Q: What does r2SCAN, with a core hole give for Mo2O3 [R-3c, #167] (element: Mo)?
A: The mean Mo 3d5/2 binding energy with a core hole is 228.60 eV and the range of the Mo 3d5/2 binding energies over the sites is 0.00 eV.